Calculated properties

Sr3CaSe4 (Cmmm) by r2SCAN+rVV10 => conduction-band effective mass 0.41 m0